formula & symmetry & system & functional & remark & result \\
\hline
trigonal PbSiCSn & P3m1, no. 156 & keeping the GeSiCSn lattice & GGA-PBE & - & calculated band gap 0.00 eV \\
RuIrNiCu & Pmm2 & -0.5% uniaxial strain along [100] & PET-OMat-S (machine-learned potential) & - & average volume per atom 12.9 Å3/atom \\
monoclinic FeSn$_{3}$O$_{2}$F$_{10}$ & C2/m, no. 12 & - & r²SCAN & - & maximum local spin moment 4.230 μB \\
RuNiGe2 & Pmc21 & - & LAK & doubtful: it includes the strain energy of another functional's geometry & heat of formation -0.21 eV/atom \\